crystal & space group & theory & volume [A^3/atom] \\
\hline
Y-Nb-Ru compound YNbRu2 & Fm-3m & r2SCAN & 17.3 \\
K2AlHF4 & P4/mmm & r2SCAN & 15.6 \\
rhodium platinum boride (RhPt2B) & Cm & r2SCAN & 13.1 \\
RbAgCmTe3 & Cmcm & r2SCAN+rVV10 & 33.8 \\